Simulation summary

When a (101) film of Bi₂LaPd (thickness ≈ 8 Å, indices referred to the ordered cell, Sb substituted for the outermost Bi) is calculated with PBEsol, the nearest-neighbor distance averaged over all atoms is 2.859 Å, the thickness excluding van der Waals radii is 7.554 Å and the shortest interatomic distance between a substituted site and the remainder of the film is 2.627 Å.
When the (112̄0) surface of MgNi₂Si₂Y (P3̄m1) (4.0 Å thick film) is calculated with r2SCAN, the nearest-neighbor distance averaged over all atoms is 2.410 Å, the vertical distance between the film's topmost and bottommost nuclei is 2.923 Å and the minimum interatomic distance is 2.254 Å.
When the (100) surface of Y4ZnGa3 (Imm2) (4.0 Å film) is calculated with r2SCAN, the nearest-neighbor distance averaged over all atoms is 2.699 Å, the vertical distance between the film's topmost and bottommost nuclei is 3.207 Å and the minimum interatomic distance is 2.482 Å.
We ran HSE06 on the (111) surface of Cs₂I₆Th (Fm3̄m) (6.9 Å thick film) and found that its nearest-neighbor distance averaged over all atoms is 3.271 Å, its vertical distance between the film's topmost and bottommost nuclei is 3.541 Å and its minimum interatomic distance is 3.067 Å.
We ran PBEsol on a (100) film of CaCl₄CsRb (around 8 angstroms thick, outermost calcium swapped out for cadmium) and found that its nearest-neighbor distance averaged over all atoms is 2.816 Å, its thickness excluding van der Waals radii is 5.451 Å and its shortest interatomic distance between a substituted site and the remainder of the film is 2.510 Å.
When a (100) film of InP (around 14 angstroms thick, outermost phosphorus swapped out for antimony) is calculated with PBEsol, the nearest-neighbor distance averaged over all atoms is 2.561 Å, the thickness excluding van der Waals radii is 13.24 Å and the shortest interatomic distance between a substituted site and the remainder of the film is 2.731 Å.
We ran r2SCAN on the (110) surface of Cs₂F₆Hg (Fm3̄m) (6.4 Å thick film) and found that its nearest-neighbor distance averaged over all atoms is 2.270 Å, its vertical distance between the film's topmost and bottommost nuclei is 5.794 Å and its minimum interatomic distance is 1.953 Å.
When the (10-11) surface of Mg2ScPd2 (P-3m1) (12.7 Å film) is calculated with r2SCAN, the nearest-neighbor distance averaged over all atoms is 2.693 Å, the vertical distance between the film's topmost and bottommost nuclei is 11.23 Å and the minimum interatomic distance is 2.651 Å.
When the (100) surface of Ir₂P₂Y (P4/nmm) (4.1 Å thick film) is calculated with r2SCAN, the nearest-neighbor distance averaged over all atoms is 2.428 Å, the vertical distance between the film's topmost and bottommost nuclei is 2.512 Å and the minimum interatomic distance is 2.308 Å.
When the (100) surface of PrSn₂ (Cmmm) (4.5 Å thick film) is calculated with PBEsol, the nearest-neighbor distance averaged over all atoms is 3.163 Å, the vertical distance between the film's topmost and bottommost nuclei is 2.732 Å and the minimum interatomic distance is 3.036 Å.
When the (10-10) surface of LiTl2TiCl6 (R-3) (4.0 Å film) is calculated with r2SCAN, the nearest-neighbor distance averaged over all atoms is 2.478 Å, the vertical distance between the film's topmost and bottommost nuclei is 3.519 Å and the minimum interatomic distance is 2.232 Å.
When the (100) surface of As₂Ba₄O (I4mm) (10.1 Å thick film) is calculated with r2SCAN, the nearest-neighbor distance averaged over all atoms is 2.857 Å, the vertical distance between the film's topmost and bottommost nuclei is 9.038 Å and the minimum interatomic distance is 2.591 Å.
We ran HSE06 on the (010) surface of cobaltite (AsCoS) (16.5 Å thick film) and found that its nearest-neighbor distance averaged over all atoms is 2.241 Å, its vertical distance between the film's topmost and bottommost nuclei is 15.12 Å and its minimum interatomic distance is 2.138 Å.
When a (110) film of Hf₃Pt₂Sc (thickness ≈ 8 Å, indices referred to the ordered cell, Ti substituted for the outermost Sc) is calculated with PBEsol, the nearest-neighbor distance averaged over all atoms is 2.629 Å, the thickness excluding van der Waals radii is 6.684 Å and the shortest interatomic distance between a substituted site and the remainder of the film is 2.623 Å.
We ran HSE06 on the (100) surface of Cl₄Cs₂I₂Pd (I4/mmm) (12.1 Å thick film) and found that its nearest-neighbor distance averaged over all atoms is 2.702 Å, its vertical distance between the film's topmost and bottommost nuclei is 11.25 Å and its minimum interatomic distance is 2.304 Å.
We ran PBEsol on the (110) surface of FePt5 (P4/mmm) (7.7 Å film) and found that its nearest-neighbor distance averaged over all atoms is 2.648 Å, its vertical distance between the film's topmost and bottommost nuclei is 5.779 Å and its minimum interatomic distance is 2.558 Å.
We ran PBEsol on the (001) surface of Al₂NiTb (Cmcm) (6.8 Å thick film) and found that its nearest-neighbor distance averaged over all atoms is 2.504 Å, its vertical distance between the film's topmost and bottommost nuclei is 5.853 Å and its minimum interatomic distance is 2.421 Å.
We ran PBEsol on a (100) film of MgLa2Ga2 (about 8 Å thick (on the ordered crystal's own axes), with Al for the outermost Ga) and found that its nearest-neighbor distance averaged over all atoms is 2.920 Å, its thickness excluding van der Waals radii is 6.106 Å and its shortest interatomic distance between a substituted site and the remainder of the film is 2.737 Å.
When the (112̄0) surface of Co₂CuNi (R3m) (7.4 Å thick film) is calculated with PBEsol, the nearest-neighbor distance averaged over all atoms is 2.362 Å, the vertical distance between the film's topmost and bottommost nuclei is 6.138 Å and the minimum interatomic distance is 2.316 Å.
We ran r2SCAN on the (11-20) surface of HgBiAs (P3m1) (10.2 Å film) and found that its nearest-neighbor distance averaged over all atoms is 2.785 Å, its vertical distance between the film's topmost and bottommost nuclei is 8.607 Å and its minimum interatomic distance is 2.567 Å.
When the (101) surface of Ga₅La₄Y (P4/mmm) (14.4 Å thick film) is calculated with r2SCAN, the nearest-neighbor distance averaged over all atoms is 3.045 Å, the vertical distance between the film's topmost and bottommost nuclei is 14.14 Å and the minimum interatomic distance is 2.683 Å.
We ran PBEsol on a (10-10) film of CaPtAl (about 12 Å thick (on the ordered crystal's own axes), with Mg for the outermost Ca) and found that its nearest-neighbor distance averaged over all atoms is 2.649 Å, its thickness excluding van der Waals radii is 10.24 Å and its shortest interatomic distance between a substituted site and the remainder of the film is 2.656 Å.
We ran r2SCAN on the (112̄0) surface of Al₃BN₂P₂ (P3m1) (8.2 Å thick film) and found that its nearest-neighbor distance averaged over all atoms is 1.843 Å, its vertical distance between the film's topmost and bottommost nuclei is 8.110 Å and its minimum interatomic distance is 1.404 Å.
We ran r2SCAN on the (001) surface of Ge₂MoO₆ (C2/c) (10.6 Å thick film) and found that its nearest-neighbor distance averaged over all atoms is 1.746 Å, its vertical distance between the film's topmost and bottommost nuclei is 10.14 Å and its minimum interatomic distance is 1.699 Å.